Simulation summary

transition-state theory on r2SCAN+rVV10 gives the reaction C3H9Si* + H2 → C3H10Si + H* at a full inhibitor layer of (diethylamino)trimethylsilane (bound by SiMe3(NEt2) → C4H10N* + SiC3H9*; 1.3 per nm²) on bare molybdenum(110) (in-plane cell area 1.54 nm², pressure of the gas 10 Pa) (remark: this method missed its lab check on layers' densities and losses; a barrierless path may exist; a lower path may exist; the saddle may be that of another motion) a Arrhenius activation energy of the reaction from the adsorbed state (250 °C) of 0.75 eV, a log10 of the prefactor of the reaction from the adsorbed state in s⁻¹ (250 °C) of 13.2, a log10 of the rate constant of the reaction from the adsorbed state in s⁻¹ (250 °C) of 5.9 and a log10 of the reaction probability per collision (250 °C) of -7.7.

transition-state theory on optB88-vdW//r2SCAN+rVV10 predicts that the reaction Mo(CO)6 → Mo(CO)5* + CO* at a full inhibitor layer of ethanol (bound by EtOH → C2H5O* + ½ H2; 6.7 per nm²) on clean (100)-oriented TiN surface (in-plane cell area 1.78 nm², pressure of the gas 10 Pa) (remark: not checked against measurements; from a constrained structure, not a true saddle; its electronic state is in doubt; with estimated vibrations) has a Arrhenius activation energy of the reaction from the adsorbed state (250 °C) of 1.82 eV, a log10 of the rate constant of the reaction from the adsorbed state in s⁻¹ (250 °C) of -6.9 and a log10 of the forward rate per site in s⁻¹, ignoring the reverse reaction (250 °C) of -16.0.

transition-state theory on rev-vdW-DF2//r2SCAN+rVV10 gives the reaction [C6H5N]H* + Y(MeCp)3 → [C6H5N]Y(MeCp)2* + MeCpH (Y(MeCp)3 = tris(methylcyclopentadienyl)yttrium) at a full inhibitor layer of aniline (bound by aniline + OH* → C6H6N* + H2O; 4.2 per nm²), less one molecule per cell, on a-HfO2 with a surface OH coverage of 6.7 per nm² (in-plane cell area 1.19 nm², pressure of the gas 10 Pa) (remark: not checked against measurements; an unconfirmed saddle; one patch of a glass that a learned potential made; with estimated vibrations) a Arrhenius activation energy of the reaction from the adsorbed state (250 °C) of 2.20 eV, a log10 of the rate constant of the reaction from the adsorbed state in s⁻¹ (250 °C) of -10.1, a log10 of the reverse rate constant in s⁻¹ (250 °C) of 4.9 and a log10 of the reaction probability per collision (250 °C) of -21.3.

transition-state theory on r2SCAN+rVV10 gives the reaction Ru(tmm)(CO)3 → C7H5O3Ru* + H* (by C-H scission, and then H2O leaves to the gas; Ru(tmm)(CO)3 = tricarbonyl(trimethylenemethane)ruthenium) at a full inhibitor layer of (dimethylamino)trimethylsilane (bound by SiMe3(NMe2) + H* → SiC3H9* + C2H7N; 2.8 per nm²) on Co native oxide surface model: wurtzite CoO(0001), 5.7 OH/nm², all bridging (in-plane cell area 1.40 nm², pressure of the gas 10 Pa) (remark: not checked against measurements; an unconfirmed saddle; with estimated vibrations) a Arrhenius activation energy of the reaction from the adsorbed state (250 °C) of 2.87 eV, a log10 of the prefactor of the reaction from the adsorbed state in s⁻¹ (250 °C) of 12.9, a log10 of the rate constant of the reaction from the adsorbed state in s⁻¹ (250 °C) of -14.7, a log10 of the reverse rate constant in s⁻¹ (250 °C) of 10.7 and a log10 of the reaction probability per collision (250 °C) of -34.3.

transition-state theory on r2SCAN+rVV10 predicts that the reaction Ru(dmbd)(CO)3 → Ru(dmbd)(CO)2* + CO (Ru(dmbd)(CO)3 = tricarbonyl(2,3-dimethylbutadiene)ruthenium) on wurtzite-phase ZnO(0001) hydroxylated to a coverage of 5.6 bridge-bonded OH per nm² (in-plane cell area 1.08 nm², pressure of the gas 10 Pa) (remark: this method missed its lab check on sticking probabilities; a lower, reacted state exists; the polar slab has an unscreened field) has a Arrhenius activation energy of the reaction from the adsorbed state (250 °C) of 1.31 eV, a log10 of the prefactor of the reaction from the adsorbed state in s⁻¹ (250 °C) of 12.2, a log10 of the rate constant of the reaction from the adsorbed state in s⁻¹ (250 °C) of -0.4, a log10 of the reverse rate constant in s⁻¹ (250 °C) of 8.3 and a log10 of the reaction probability per collision (250 °C) of -11.2.

transition-state theory on optB88-vdW//r2SCAN+rVV10 gives the reaction O-H* + Cu(dmap)2 → O-Cu(dmap)* + Hdmap (Cu(dmap)2 = bis(1-dimethylamino-2-propoxo)copper) at a full inhibitor layer of (dimethylamino)trimethylsilane (bound by SiMe3(NMe2) + H* → SiC3H9* + C2H7N; 0.7 per nm²) on methylated amorphous SiO2 (a model of SiOCH), with 2.8 Si-CH3 and 1.4 OH per nm² (1.45 nm² cell, gas at 10 Pa) (remark: not checked against measurements; one patch of a glass that a learned potential made; the slab may have a lower form; with estimated vibrations) a Arrhenius activation energy of the reaction from the adsorbed state (250 °C) of 0.59 eV, a log10 of the rate constant of the reaction from the adsorbed state in s⁻¹ (250 °C) of 6.7, a log10 of the reverse rate constant in s⁻¹ (250 °C) of 10.9, a Arrhenius activation energy of desorption of the gaseous product (250 °C) of 1.09 eV, a log10 of the rate constant of desorption of the gaseous product in s⁻¹ (250 °C) of 8.8 and a log10 of the reaction probability per collision (250 °C) of -3.9.

transition-state theory on HSE06-D3(BJ)//r2SCAN+rVV10 gives the reaction Si-H* + Hf(NEtMe)4 → Si-Hf(NEtMe)3* + HNEtMe (Hf(NEtMe)4 = tetrakis(ethylmethylamido)hafnium) on (110) face of silicon in which every outermost atom carries one hydrogen atom (in-plane cell area 1.25 nm², pressure of the gas 10 Pa) (remark: r2SCAN+rVV10 missed its lab check on sticking probabilities; a higher saddle may lie on the way; crowded by its periodic images) a Arrhenius activation energy of the reaction from the adsorbed state (250 °C) of 0.70 eV and a log10 of the rate constant of the reaction from the adsorbed state in s⁻¹ (250 °C) of 5.6.

transition-state theory on optB88-vdW//r2SCAN+rVV10 predicts that the reaction Hf(MeCp)2Me2 → C14H19Hf* + H* (by C-H scission; Hf(MeCp)2Me2 = dimethylbis(methylcyclopentadienyl)hafnium) at a full inhibitor layer of aniline (bound by aniline → C6H6N* + ½ H2; 2.7 per nm²) on bare tungsten(110) (in-plane cell area 1.48 nm², pressure of the gas 10 Pa) (remark: not checked against measurements; with estimated vibrations) has a Arrhenius activation energy of the reaction from the adsorbed state (250 °C) of 1.16 eV, a log10 of the rate constant of the reaction from the adsorbed state in s⁻¹ (250 °C) of 0.2, a log10 of the reverse rate constant in s⁻¹ (250 °C) of 6.1 and a log10 of the reaction probability per collision (250 °C) of -9.3.